Within MS2, the (110) surface of AlSb (aluminum antimonide) (space group F-43m) (film thickness 11.0 Å) (remark: doubtful: it includes the strain energy of another functional's geometry) is found to have a surface energy per unit area of 0.70 J/m^2. an ordered Cd0.4Hg0.2Zn0.4S(11-20) slab (space group R3m) (film thickness 6.0 Å) was studied in DFT (LDA) (remark: doubtful: it includes the strain energy of another functional's geometry), where its surface energy per unit area equals 0.49 J/m^2. Within RPBE, a Zr3CN2(10-10) slab (space group P-3m1) (film thickness 11.3 Å) (remark: doubtful: it includes the strain energy of another functional's geometry) is found to have a surface energy per unit area of 2.41 J/m^2. a K3Cl2Br(001) slab (space group Immm) (film thickness 20.7 Å) was studied in PBE+D3 (remark: doubtful: it includes the strain energy of another functional's geometry), where its surface energy per unit area equals 0.38 J/m^2. an orthorhombic Cu2GeSe3(100) slab (film thickness 4.0 Å) was studied in DFT (r2SCAN), where its surface energy per unit area equals 0.32 J/m^2. a WC-type TaC(11-20) slab (film thickness 7.6 Å) was studied in MACE-MPA-0 (machine-learned potential), where its surface energy per unit area equals 2.32 J/m^2. Measurements on TaC (phase not stated) find a mean surface energy of 1.29 J/m² (1373 K). Within PET-MAD-S 1.6 (machine-learned potential), a rock-salt ZrC(001) slab (film thickness 9.4 Å) is found to have a surface energy per unit area of 1.83 J/m^2. Experimentally, ZrC (Fm-3m) has a mean surface energy of 0.9 J/m². an ordered Hf0.5Ti0.5O2(100) slab (space group Pmn21) (film thickness 7.8 Å) was studied in DFT (PBE) (remark: doubtful: it includes the strain energy of another functional's geometry), where its surface energy per unit area equals 0.46 J/m^2. Within PET-OMat-S (machine-learned potential), the (111) surface of Ba2Si (barium silicide) (space group Fm-3m) (film thickness 13.9 Å) is found to have a surface energy per unit area of 0.27 J/m^2. an ordered Hf0.5Zr0.5O2(010) slab (space group Pc) (film thickness 5.2 Å) was studied in revTPSS (remark: doubtful: it includes the strain energy of another functional's geometry), where its surface energy per unit area equals 1.27 J/m^2. Within PET-MAD-S 1.6 (machine-learned potential), the (11-20) surface of InAlAsSb (space group R3m) (4.4 Å film) is found to have a surface energy per unit area of 0.43 J/m^2. Within PET-OMAD-S (machine-learned potential), a monoclinic HfO2(001) slab (film thickness 5.2 Å) is found to have a surface energy per unit area of 1.39 J/m^2. an AlB2N3(11-20) slab (space group P3m1) (film thickness 5.5 Å) was studied in DFT (PBEsol), where its surface energy per unit area equals 0.78 J/m^2. an ordered Sn0.5Ge0.5O2(010) slab (space group Cmmm) (film thickness 9.8 Å) was studied in DFT (PBEsol), where its surface energy per unit area equals 1.20 J/m^2. an Al6P4SbAs(010) slab (space group Cm) (film thickness 6.0 Å) was studied in DFT (PBEsol), where its surface energy per unit area equals 1.01 J/m^2. Within DFT (PBEsol), the (11-20) surface of CaZn2Sb2 (space group P-3m1) (4.5 Å film) (remark: doubtful: it includes the strain energy of another functional's geometry) is found to have a surface energy per unit area of 0.57 J/m^2.